DFT results

Q: What does GGA-PBEsol give for AlInO3(10-10) [P6_3/mmc] (11.3-Å-thick slab)?
A: The surface energy is 1.09 J/m2.

Q: What does PET-OMat-S (machine-learned potential) give for the (111) surface of Sn [Fm-3m] (13.9 Å film)?
A: The surface energy is 0.25 J/m2.
In experiments on Sn (I41/amd), the mean surface energy is 0.68 J/m² (at the melting point).

Q: What does PET-OMat-S (machine-learned potential) give for L10 FeNi(110) [P4/mmm] (8.8-Å-thick slab)?
A: The surface energy is 2.48 J/m2.

Q: What does GGA-PBE give for NiCoB2(100) [P2_1/m] (7.4-Å-thick slab) (remark: doubtful: it includes the strain energy of another functional's geometry)?
A: The surface energy is 2.72 J/m2.